First-principles data

Compound & System & Functional & Remark & Result \\
\hline
hydroxylated monoclinic HfO$_{2}$($\bar{1}$11) surface with 2.3 terminal and 2.3 bridging OH groups per nm² & reaction Ru(dmbd)(CO)3 → RuC9H10O3* (in which the surface's O-H bond parts; Ru(dmbd)(CO)3 = tricarbonyl(2,3-dimethylbutadiene)ruthenium), cell footprint 1.31 nm², gas pressure set to 10 Pa & transition-state theory on optB88-vdW//r2SCAN+rVV10 & r2SCAN+rVV10 missed its lab check on sticking probabilities & Arrhenius activation energy of the reaction from the adsorbed state (250 °C) 0.76 eV; log10 of the rate constant of the reaction from the adsorbed state in s⁻¹ (250 °C) 4.5; log10 of the reverse rate constant in s⁻¹ (250 °C) 8.0; log10 of the forward rate per site in s⁻¹, ignoring the reverse reaction (250 °C) -0.9 \\
clean tungsten (110) surface & reaction C6H6N* + H2 → aniline + H* at a full inhibitor layer of aniline (bound by aniline → C6H6N* + ½ H2; 2.7 per nm²), cell footprint 1.48 nm², gas pressure set to 10 Pa & transition-state theory on optB88-vdW//r2SCAN+rVV10 & r2SCAN+rVV10 missed its lab check on layers' densities and losses & Arrhenius activation energy of the reaction from the adsorbed state (250 °C) 0.86 eV; log10 of the rate constant of the reaction from the adsorbed state in s⁻¹ (250 °C) 2.6; log10 of the reverse rate constant in s⁻¹ (250 °C) 5.2; Arrhenius activation energy of desorption of the gaseous product (250 °C) 1.94 eV; log10 of the rate constant of desorption of the gaseous product in s⁻¹ (250 °C) 0.7; log10 of the reaction probability per collision (250 °C) -14.5 \\
TiN(111) slab with NH groups filling all the positions that would continue the N sublattice & reaction N-H* + HfCp(NMe2)3 → N-Hf(C5H5)(NMe2)2* + HNMe2 (HfCp(NMe2)3 = (cyclopentadienyl)tris(dimethylamido)hafnium), cell footprint 0.93 nm², gas pressure set to 10 Pa & transition-state theory on rev-vdW-DF2//r2SCAN+rVV10 & this method missed its lab check on sticking probabilities; a higher saddle may lie on the way; crowded by its periodic images; the saddle covers only part of the step & Arrhenius activation energy of the reaction from the adsorbed state (250 °C) 1.79 eV; log10 of the rate constant of the reaction from the adsorbed state in s⁻¹ (250 °C) -7.3; log10 of the reverse rate constant in s⁻¹ (250 °C) 9.4; log10 of the reaction probability per collision (250 °C) -19.9 \\
OH-terminated amorphous SiO$_{2}$ (4.1 OH nm⁻²) & reaction [C6H5O]* + Ru(EtCp)2 → EtCp* + [C6H5O]Ru(EtCp) (Ru(EtCp)2 = bis(ethylcyclopentadienyl)ruthenium) at a full inhibitor layer of phenol (bound by phenol + OH* → C6H5O* + H2O; 4.1 per nm²), cell footprint 1.45 nm², gas pressure set to 10 Pa & transition-state theory on HSE06-D3(BJ)//r2SCAN+rVV10 & not checked against measurements; from a constrained structure, not a true saddle; one patch of a glass that a learned potential made; the slab has a lower form; with estimated vibrations & Arrhenius activation energy of the reaction from the adsorbed state (250 °C) 6.09 eV; log10 of the rate constant of the reaction from the adsorbed state in s⁻¹ (250 °C) -47.6; log10 of the reaction probability per collision (250 °C) -57.9 \\